Calculated properties

We ran GGA-PBEsol on hexagonal LaCo3Ga2 intermetallic (space group P6/mmm) and found that its density of states within about 0.4 eV of the Fermi level is 1.073 states/eV per atom, its spin polarisation near the Fermi level is -15.68 % and its largest spin moment on one atom is 0.347 μB.

We ran rev-vdW-DF2 on tetragonal Ti2MnPt2CuAl2 (space group P-4m2) and found that its density of states within about 0.4 eV of the Fermi level is 0.524 states/eV per atom.

When AlB2-type tantalum diboride is calculated with r²SCAN, the density of states within about 0.4 eV of the Fermi level is 0.321 states/eV per atom.

We ran HSE on monoclinic Ti2Pd5 intermetallic (space group C2/c) and found that its density of states within about 0.4 eV of the Fermi level is 0.504 states/eV per atom.

We ran OFR2 on a neutral Ta vacancy (site 2 of 3) in Ta7Nb9 (space group Pm-3m) (32-atom cell) and found that its density of states within about 0.4 eV of the Fermi level is 1.228 states/eV per atom.

We ran r2SCAN+SOC on silver replacing ruthenium (Ag_Ru) in tetragonal strontium ruthenium iridium silicide (SrRuIrSi2) (space group I-4m2) (1 in every 5 substituted) and found that its density of states within about 0.4 eV of the Fermi level is 0.353 states/eV per atom.

When a neutral silver-on-copper antisite defect (Ag_Cu) (site 2 of 3) in orthorhombic AgCu7 intermetallic (space group Cmmm) (supercell of 32 atoms) is calculated with r2SCAN+SOC, the density of states within about 0.4 eV of the Fermi level is 0.277 states/eV per atom.

We ran r²SCAN on neutral interstitial nitrogen (N_i) in monoclinic ordered Hf0.375Zr0.5Ti0.125N (space group Cm) (supercell of 48 atoms) and found that its density of states within about 0.4 eV of the Fermi level is 0.308 states/eV per atom.

We ran vdW-DF2 on rhombohedral Ba6PtAu2Zn intermetallic (space group R3) and found that its density of states within about 0.4 eV of the Fermi level is 0.806 states/eV per atom.

We ran HSE12s on a neutral gold monovacancy (V_Au) (next to 3 Bi and 5 Sb) in monoclinic In3Au4Sb3Bi2 (space group Cm) (supercell of 36 atoms) and found that its density of states within about 0.4 eV of the Fermi level is 0.348 states/eV per atom.

We ran r²SCAN on trigonal zirconium nitride (Zr6N) (space group P-31m) and found that its density of states within about 0.4 eV of the Fermi level is 0.815 states/eV per atom.

When K substituting for Eu (8-fold site) in Eu5Bi3 (space group P63/mcm) (1 in 20) is calculated with r²SCAN, the density of states within about 0.4 eV of the Fermi level is 3.572 states/eV per atom, the spin polarisation near the Fermi level is 99.41 %, the net spin moment of the cell is 136 μB and the largest spin moment on one atom is 7.034 μB.